Calculated properties

Within PBEsol on r²SCAN geometries, one additional Zn atom in an amorphous SiOₓ network with x = 1.75 (charge +1, Fermi level at the gap centre, ⟨lowest-energy site⟩ averaged over the simulation cells) (remark: not checked against measurements; the glass is a bond-switching model) is found to have a solution energy referenced to bulk Zn of 3.01 eV and an E_sol vs. isolated Zn atom of 1.43 eV.

Within PBEsol ΔSCF on r²SCAN+rVV10 geometries, a Si atom (in C3H9Si; bonded to 3 C, and to O of the surface) of the adsorbed product of the step O-H* + SiMe3(NMe2) → O-SiMe3* + HNMe2 on MgO with a hydroxylated (111) face carrying bridging OH at an areal density of 13.1 nm⁻² (adsorbed at a surface density of 1.09 × 10¹⁴ per cm²) (remark: not checked against measurements; the product may have lower forms) is found to have a Si 2p3/2 binding energy minus that of Si coordinated by one N and 3 C in gas-phase N-(trimethylsilyl)dimethylamine of -1.73 eV.

Within ωB97M-V//r²SCAN+rVV10, the etch step (*Ge)(*Si)SiF2 + HF(g) + H2O(g) → (*Si)SiF3 + *GeH + H2O(g) (HF breaking the Si-Ge back bond, with H2O as the proton's relay; once the site has reacted with 1 HF) on Si0.5Ge0.5(100)-(2×1), with one H on each dimer atom (at a site where one Si atom starts bonded to F at 1.60, F at 1.60, Si at 2.35, Ge at 2.38 Å, 1.22 nm² cell) (remark: r2SCAN+rVV10 missed its lab check on barriers; a lower path may exist; one random arrangement of the alloy) is found to have an activation energy from the adsorbed state of 1.31 eV, an energy of the transition state relative to the isolated reactants of 0.53 eV and a transition-state energy relative to the adsorbed products of 1.71 eV.

Within r²SCAN+rVV10, one Kr atom in amorphous-phase HfSiO4 (lowest-energy interstitial site of one cell, centre 2.97 Å from the nearest pristine host atom, shortest contact with the host Kr···O 3.08 Å, static configuration) (remark: a learned potential made the glass) is found to have a highest harmonic vibrational wavenumber of the guest in the rigid glass of 80 cm^-1, a 2nd largest harmonic wavenumber of the guest species with the host immobilized of 80 cm^-1 and an ω_harm of the guest (3rd highest mode, fixed host) of 40 cm^-1.

Within r²SCAN+rVV10//rev-vdW-DF2, the reaction Ru(C2H5)(Cp)* → Ru(C2H5)* + (Cp)* on Ru(0001) (remark: this method puts whole depositions too far uphill) is found to have a ΔEr (each adsorbed species calculated separately) of -0.70 eV.

Within DD-RSH-CAM, Li in an interstitial position in m-hafnium oxide (remark: a lower state may be missing; the carriers may be the host's own; this method missed its lab check on levels) is found to have a zero-phonon line for hole capture in charge state 0 of 6.21 eV, a lattice reorganization energy λ (h⁺ capture, initial q = 0) of 0.99 eV, an average phonon energy for hole capture in charge state 0 of 67 meV, a S (Huang–Rhys, lower bound) for h⁺ capture at q = 0 of 14.8, a crossing-point barrier for nonradiative multiphonon hole capture by the center in charge state 0 of 6.86 eV and a photoluminescence peak energy for radiative recombination of a valence-band hole with the defect in charge state 0 of 5.22 eV.

Sb substituting for Si at the (101) twin boundary in MnP-type NiSi (one solute atom per 1.01 nm²) was studied in PBEsol (remark: not checked against measurements; the fracture surfaces are metastable), where its ΔW_sep per solute atom (Rice-Wang), solute at the most stable site of either fracture surface, negative for embrittlement equals -1.32 eV.

aqueous acid attack by H3O⁺ on cluster-modeled SiO2 (SiF3-OSiH3) with hydrolytic Si-O bond rupture (plus 3 explicit H2O, etchant conc. 1 M, proceeding associatively) was studied in PBE0-D3(BJ)/SMD//B3LYP-D4 (remark: this method missed its lab check; probably too high, as the hydronium must stay beside the bond), where its free energy of adduct intermediate IM3 with respect to the isolated reactants at 25 °C equals 56.9 kJ/mol, its ΔG‡ of TS4 (Si–O bond scission) measured from the separated reactants at 25 °C equals 65.9 kJ/mol and its free energy of the product complex with respect to the isolated reactants at 25 °C equals 51.0 kJ/mol.

The reaction Si (adatom) + Ga (top layer) → Si (top layer) + Ga (adatom) (an adatom's exchange into the top layer) on clean (110) face of GaAs (slab model with a 1.35 nm² lateral cell) was studied in rev-vdW-DF2//r²SCAN+rVV10 (remark: not checked against measurements), where its energy barrier equals 0.55 eV and its barrier for the reverse reaction equals 1.47 eV.

The reaction Ti-O + H2O → Ti-OH + H-O of one molecule with one Ti-O bond in amorphous-phase TiO2 (attack on Ti bonded to 6 O, cleaving one typical 1.92 Å bond to O that links 3 Ti, at 97° and 155° to that bond) was studied in PBE0-D3(BJ) on r²SCAN+rVV10 geometries (remark: not checked against measurements; a learned potential made the glass; other bonds change too; the search is unsure in glasses with a metal), where its energy of the molecular precursor state relative to the gas-phase molecule plus the empty glass equals 0.47 eV.

A Si dangling bond (backed by three Si, a centre of the Pb family) with added F near the interface of SiO2/Si(110) interface (0.8 Å on the silicon side of interface no. 2) was studied in r2SCAN (remark: one site in one model; the site was built around H, so may be tight; a lower structure may be missing; not checked against measurements), where its binding energy of F relative to a free F atom (positive if bound), charge state 0 before and after binding equals 5.52 eV, its dissociation energy to release a free F atom with the Fermi level at the VBM of Si (positive if bound) equals 5.52 eV, its energy required to remove F as a free atom with EF at the center of the Si bandgap equals 5.52 eV and its fluorine binding energy referenced to the free atom for a Fermi level at the silicon conduction band edge (positive when bound) equals 5.52 eV.

A Ga atom (bonded to 4 O; 3.49 Å from the defect) at an O vacancy (charge 0; the missing O was bonded to 3 Ga; nearest metals Ga at 1.5 Å, Ga at 1.6 Å, Ga at 2.2 Å, Ga at 3.4 Å and Ga at 3.5 Å) in Ga2O3 with an amorphous structure was studied in LAK on r²SCAN geometries (remark: such values missed their lab check; a learned potential made the glass; the sign means little, as η is near 1), where its ⁷¹Ga C_Q equals 13.3 MHz.

Within r²SCAN+rVV10, a Cl atom (bonded to Sn; Cl-Sn 2.39 Å; one of 2 alike) of intact adsorbed SnCl4 on a-Al2O3 functionalized with OH at 7.2 groups/nm² (adsorbed at a surface density of 0.90 × 10¹⁴ per cm²) (remark: one small patch, and a learned potential made the glass; the surface is metastable, as it has a lower form) is found to have a Δz above the uppermost heavy atom of the adsorbate-free surface of 0.2 Å.

A Cl atom (in Cl2MoO; bonded to Mo, and to Co of the surface) of the adsorbed product of the step MoO2Cl2 → MoOCl2* + O* on pristine cobalt (0001) substrate (adsorbed at a surface density of 1.19 × 10¹⁴ per cm²) was studied in RPBE ΔSCF on r²SCAN+rVV10 geometries (remark: its lab check passed, but had no case like this; the product may have lower forms), where its Cl 2p3/2 core-level binding energy relative to EF (calibrated against one experimental peak) equals 198.78 eV.

Within HSE06 on r²SCAN+rVV10 geometries, a freestanding Hf0.5Zr0.5O2 membrane with (101) faces and 8 cation layers, derived from the polar oIII polymorph (Pca2_1) (polar axis c, Hf and Zr in alternate planes, at -3% biaxial strain, with 1 × (OH⁻ added on the positive face and H⁺ added on the negative face) per 35 Å² cell) (remark: not checked against measurements) is found to have a surface energy per unit area (mean of both faces, relative to the equally strained crystal and free H2O at 0 K) of 1.07 J m⁻², an energy relative to the bulk monoclinic (P21/c) phase without strain and free H2O at 0 K of 433.9 meV per cation and a relative energy of the identically strained bulk counterpart (unstrained monoclinic P21/c bulk taken as zero) of 144.8 meV per cation.

oxygen interstitial defect in amorphous In-Ga-Zn oxide of metal composition In:Ga:Zn = 1:1:2 (site relaxing to a peroxide at q = 0, first O: d(O–Ga) = 1.94 Å, d(O–Zn) = 1.98, 2.24 Å, second O: d(O–Zn) = 2.09, 2.22 Å, EF = E_CBM, μ_O = ½E(O2)) was studied in HISS (remark: a learned potential made the glass; not checked against measurements, and a related check on crystals missed; one site in one model), where its formation energy in charge state 0 equals 0.79 eV and its formation energy in charge state -2 equals -2.28 eV.